Simulation summary

- monoclinic hafnium oxide, Be_Hf center, energetically preferred configuration in each charge state: DFT (r2SCAN) (remark: not checked against measurements) Ω_rel for q = -2 with EF at the valence-band maximum 5.4 Å³, relaxation volume (charge state -2, electron reservoir at the CBM) 3.6 Å³, strain derivative of the defect formation energy, dE_f/dε, for biaxial tension in the (001) plane, q = -2, EF at the VBM -55 meV/%, strain coefficient of the formation energy for uniaxial stress along [100], tension positive, charge state q = -2, EF = VBM -119 meV/%
- CH2C(C)O adsorbed on Ru(10-11): r2SCAN+rVV10//rev-vdW-DF2 (remark: the same calculation in rev-vdW-DF2 missed its lab check) formation energy relative to CH4(g), H2O(g) and H2(g) 2.72 eV